DFT results

crystal & symmetry & case & functional & remark & result \\
\hline
PtNi$_{3}$CuAl$_{3}$ & P4mm, #99 & substitutional Rh impurity at the Pt site, substitution level 1/4 & LDA & doubtful: it includes the strain energy of another functional's geometry & substitution energy 0.14 eV \\
NbW$_{3}$Se$_{6}$Te$_{2}$ & Pm, #6 & neutral antisite Te on the Se sublattice (site 3 of 6), 24 atoms per supercell, pure elements as reference & r2SCAN+rVV10 & - & formation energy 0.72 eV \\
cubic antiperovskite copper palladium nitride & - & - & LDA & - & density of states within about 0.4 eV of the Fermi level 0.130 states/eV per atom \\
WVS2Se2 & P3m1 & - & HSE06+D3(BJ) & - & largest spin moment on one atom 1.143 μB \\
Fe7Co2Al3 & Immm & - & PBEsol & - & density 7.244 g/cm³; mean distance to the nearest neighbour 2.437 Å; lattice constant a 3.992 Å; lattice constant b 5.652 Å; lattice constant c 11.98 Å; mean distance from Fe to its 8 nearest neighbours 2.448 Å \\
V4Ga2BC & Pm & - & MS-B86bl & doubtful: it includes the strain energy of another functional's geometry & energy of mixing from V2GaC and V2GaB in the R3m structure -9.943 meV/atom \\
SrCu2O3 & Cmmm & N substituting for O (3-fold site), 1 in 18 & r²SCAN & - & density of states within about 0.4 eV of the Fermi level 0.323 states/eV per atom \\
RhNi$_{3}$ & - & (100)-oriented film, thickness ≈ 8 Å, indexed as {0001} in the underlying hexagonal cell, Co substituted for the outermost Ni & PBEsol & - & density of states within about 0.2 eV of the Fermi level 1.251 states/eV per atom; spin polarisation near the Fermi level -57.89 %; largest spin moment on one atom 1.923 μB \\